With a calculation of effective masses (r2SCAN on HSE06's structure, without spin-orbit coupling), we obtain for SnP2O7 (space group P212121) a holes' distance to the next band at their edge of 0.04 eV.